According to DFT (r2SCAN), PbHf3 (space group Pm-3n, #223) has a density of states within about 0.2 eV of the Fermi energy of 1.175 states/eV per atom.
According to DFT (r2SCAN), Mo3Cr3Ge2 (space group R32, #155) has a density of states within about 0.2 eV of the Fermi energy of 0.643 states/eV per atom.
According to SCAN, kotulskite (PdTe) (space group P63/mmc) (+3.38% shear strain between [0001] and [1-100]) has a density of states within about 0.2 eV of the Fermi energy of 0.490 states/eV per atom and an average v_F of 6.091 10⁵ m/s.
At the DFT (r2SCAN) level, D022 NbPd3 (space group I4/mmm) shows a density of states within about 0.2 eV of the Fermi energy of 0.455 states/eV per atom and an average v_F of 4.726 10⁵ m/s.
According to hybrid DFT (HSE06), Cu2Au7 (space group P-31m, #162) has a density of states within about 0.2 eV of the Fermi energy of 0.220 states/eV per atom.
According to DFT (r2SCAN), Rh5MgP (space group P4/mmm, #123) (on the lattice of MgPt5P) has a density of states within about 0.2 eV of the Fermi energy of 0.976 states/eV per atom.
At the DFT-PBEsol level, Al6CoLa (space group P4/mmm, #123) (on the lattice of LaCoGa6) shows a density of states within about 0.2 eV of the Fermi energy of 0.405 states/eV per atom, a VRH shear modulus G of 57.49 GPa, a Young's modulus (Voigt–Reuss–Hill average) of 146.3 GPa, an elastic tensor component C11 of 185.9 GPa, an elastic tensor component C12 of 51.92 GPa and an elastic tensor component C13 of 72.07 GPa.
According to DFT (r2SCAN), Sn2Si5C (space group P3m1, #156) has a density of states within about 0.2 eV of the Fermi energy of 0.232 states/eV per atom.
According to DFT (r2SCAN), InScSi2 (space group P-3m1, #164) (on the lattice of ScAlSi2) has a density of states within about 0.2 eV of the Fermi energy of 0.240 states/eV per atom.
According to DFT (LDA), Ru3Nb (space group I4/mmm, #139) (-3.6% uniaxial strain along [001], other dimensions held) has a density of states within about 0.2 eV of the Fermi energy of 1.054 states/eV per atom, an average v_F of 4.475 10⁵ m/s, a strain energy E_s of 27.01 meV per atom and a uniaxial normal stress (compression negative) of -17.48 GPa.
According to DFT (r2SCAN), InTiSc2 (space group P4/mmm, #123) has a density of states within about 0.2 eV of the Fermi energy of 1.100 states/eV per atom, an average v_F of 3.013 10⁵ m/s, a VRH shear modulus G of 38.13 GPa, a Young's modulus (Voigt–Reuss–Hill average) of 98.29 GPa, an elastic tensor component C11 of 130.5 GPa and an elastic tensor component C12 of 29.49 GPa.
At the BLYP level, HgPb2Te3 (space group Immm, #71) shows a density of states within about 0.2 eV of the Fermi energy of 0.335 states/eV per atom.
At the v2-sregTM level, Zr4O2SbS (space group P-6m2, #187) (+0.75% shear strain between [0001] and [1-100]) shows a density of states within about 0.2 eV of the Fermi energy of 0.501 states/eV per atom.
At the DFT-PBEsol level, PbAg4 (space group R-3m, #166) shows a density of states within about 0.2 eV of the Fermi energy of 0.281 states/eV per atom.
At the hybrid DFT (HSE06) level, Ni3Co4Pt (space group Pmm2, #25) (+2% biaxial strain in the (010) plane, other dimensions held) (remark: doubtful: the cells may be in different spin or electronic states, so their differences needn't come from the stated change) shows a density of states within about 0.2 eV of the Fermi energy of 0.406 states/eV per atom, a spin polarization P close to the Fermi level of -44.85 % and a largest local magnetic moment (spin contribution) of 2.220 μB.
At the WC level, InBi (space group P-6m2) (remark: doubtful: the k-mesh, or the interpolation on it, may be too coarse) shows a density of states within about 0.2 eV of the Fermi energy of 0.543 states/eV per atom.